{"compound": "near-interface Ga dangling bond with three N back-bonds at SiO₂ on both polar faces of Al₀.₂₅Ga₀.₇₅N", "system": "0.6 Å into the Al0.25Ga0.75N from interface 1, the metal face, (0001), of Al0.25Ga0.75N against SiO2, total charge 0, reaction: among the atoms of Ga• + HCl, a step that breaks Ga-Cl, Ga-H, Ga-O and Cl-H and forms Al-Cl and O-H", "method": "RPBE", "remark": "one path at one site in one model; may include a change elsewhere in the stack; not checked against measurements", "E_IS − E(DB⁰) − E(HCl, gas) [eV]": 0.76, "final-state energy on the reaction path, measured from the unreacted neutral dangling bond and isolated HCl [eV]": -0.32}